Calculated properties

Compound, Symmetry, System, Method, Result
Sn2Cu3Ag3, Pm, +1.5% shear strain between [010] and [100], PW91, density of states within about 0.2 eV of the Fermi level 0.285 states/eV per atom
HgRh2Ag4Si, R3m, -, DFT-LDA, density of states within about 0.2 eV of the Fermi level 0.507 states/eV per atom
WTaSi4, C2/m, +1.5% uniaxial strain along [100], BLYP, density of states within about 0.2 eV of the Fermi level 0.251 states/eV per atom
TaTiBa2O6, P4/mmm, on the lattice of Ba2HfTaO6, LAK, density of states within about 0.2 eV of the Fermi level 0.198 states/eV per atom; spin polarisation near the Fermi level 70.00 %; largest spin moment on one atom 0.648 μB